Calculated properties

Formula  Symmetry  System  Functional  Remark  Result
amorphous indium gallium oxide with an atomic In:Ga ratio of 1:5  -  O atom (bonded to 1 In and 2 Ga; 3.73 Å from the defect) at an O vacancy with one H 2.2 Å away (charge -1; as H on metal; the missing O was bonded to 3 Ga; the metals nearest to the vacant site are Ga at 1.5 Å, Ga at 1.6 Å, Ga at 2.2 Å, In at 3.2 Å and Ga at 3.4 Å)  r²SCAN  not checked against measurements; a learned potential made the glass; metals trap two of the electrons, and in HSE06 such forms are almost never as stable as charge +1; without the cell's charged background, about 0.2 eV higher per unit of positive charge; with the core hole its sign may differ  initial-state O 1s binding-energy shift (relative to its element's mean in the defect-free film) 0.30 eV; initial-state O 1s binding-energy shift (relative to the same atom without the defect) -0.02 eV
cobalt disilicide  Fm-3m  bound P–vacancy pair, with the vacancy on the Si site,  RPBE on rescaled r2SCAN geometries  not checked against measurements  log10 of the vacancies per host atom needed to trap half of the P (100 °C) -39.7; log10 of the vacancies per host atom needed to trap half of the P (400 °C) -21.9; log10 of the vacancies per host atom needed to trap half of the P (800 °C) -13.6
otherwise adsorbate-free AlSb(110) surface  -  reaction PH3(g) + Cl* → PH2* + HCl(g) (exchange with a surface group; the molecule's H atom bonds to the surface group's Cl atom, and the rest of the molecule stays on the surface) at a surface Al atom, co-adsorbed H on an adjacent Sb, slab supercell with 1.61 nm² surface area per side  r2SCAN+rVV10  not checked against measurements  adsorption energy before reaction (negative if bound) -1.17 eV; reaction energy (from the separated reactants to the separated products) 1.13 eV
bare Ni(111)  -  ordered monolayer of the alkyne C10H18 (R-C≡CH → RCC* + ½ H2, R = octyl), 4.81 molecules per nm², 1 per cell  BEEF-vdW on rev-vdW-DF2 geometries  this kind of calculation missed its lab check; such changes were mostly too negative  change in work function on coating -1.31 eV
reaction Rh(acac)(cod)* → Rh(cyclo[CH2CH2CHCHCH2CHCHCH])(acac)* + H* on Rh(211) precovered with 5.6 Al per nm²  -  1.78 nm² cell, acac: acetylacetonate, cod: 1,5-cyclooctadiene  RPBE//rev-vdW-DF2  -  energy of the transition state relative to the gas-phase reactant 1.40 eV
3C-SiC (F-43m) with Pb on 1.56% of the C sites (7.6×10²⁰ cm⁻³)  -  periodic array of neutral dopants, at the undoped r2SCAN lattice, no spin-orbit coupling  LAK on r2SCAN geometries  not checked against measurements  computed mean energy of the Pb p level in the gap (above the valence band edge) 1.14 eV; computed bottom of the Pb p level in the gap (above the valence band edge) 0.77 eV; computed top of the Pb p level in the gap (above the valence band edge) 1.43 eV; filling of the Pb p level in the gap 100 %; share on Pb of the Pb p level in the gap 32 %
one adsorbed Ag atom on the bare (110) surface of InP  -  -  transition-state theory on rev-vdW-DF2 with r2SCAN+rVV10's prefactor  the same calculation in r2SCAN+rVV10 missed its lab check on barriers  rate per path of hopping in the second easiest direction (25 °C) 0.042 s⁻¹; rate per path of hopping in the second easiest direction (100 °C) 22 s⁻¹; rate per path of hopping in the second easiest direction (250 °C) 27000 s⁻¹; rate per path of hopping in the second easiest direction (400 °C) 1.4e+06 s⁻¹
the gas-phase ligand exchange InCl3 + Si(CH3)3(N(CH3)2) → In(N(CH3)2)Cl2 + SiCl(CH3)3  -  -  r2SCAN-D4//ωB97X-D3(BJ)  not checked against measurements; the saddle lies below the separated products  activation enthalpy at 298 K (from separated reactants, singlet path) 22.4 kJ/mol
(CH3)2NNH2 adsorbed at Ru(0001) with 3.1 nm⁻² of pre-adsorbed Me-amd  -  1.59 nm² cell, Me-amd: N,N'-dimethylacetamidinate  RPBE//rev-vdW-DF2  the same calculation in rev-vdW-DF2 missed its lab check on clean surfaces  adsorption energy (negative if bound) 1.66 eV
hafnon (hafnium silicate)  -  (Y_Hf + F_O) complex, charge +1, spin 1/2, about Cs symmetry, nucleus: O with 1 Si at 1.63 Å and 2 Hf at 2.13 to 2.25 Å, 2.72 Å from the atom with the most spin, mean of 2 alike  HSE06  -  principal ¹⁷O hyperfine value (smallest in size) 2.11 MHz; principal ¹⁷O hyperfine value (middle in size) 2.33 MHz; principal ¹⁷O hyperfine value (largest in size) -18.3 MHz; core-polarization part of the isotropic ¹⁷O hyperfine coupling 5.56 MHz
Hf0.5Zr0.5O2/SiO2 on Si(001)  -  Si atom (bonded to 3 O at 1.62 to 1.65 Å and 1 Si at 2.42 Å; 1.6 Å from the defect's centre; 2.6 Å into the amorphous SiO2 from the Si/SiO2 interface at the channel's lower face) at an O vacancy (charge 0; 2.3 Å into the amorphous SiO2 from the SiO2/Hf0.5Zr0.5O2 interface nearest the channel's lower face) in a stack  r2SCAN ΔSCF on HSE06 geometries  atoms' shifts narrowly missed their lab check; one small model of the interface; includes a wider rearrangement of the stack; the frozen core made Si's shifts 12% too large in test molecules; includes this model's interface dipole  core-level Si 2p binding-energy shift (relative to the mean line inside the Si without the defect) 2.99 eV
Al(C2H5)3Cl* → Al(C2H5)3* + Cl* step on a η2-CuAl(001) slab with Al/Cu termination, Miller indices referred to axes b < c < a  -  -  optB88-vdW//rev-vdW-DF2  the same calculation in rev-vdW-DF2 missed its lab check; only an estimate, as no saddle converged  activation barrier from the adsorbed reactant 0.78 eV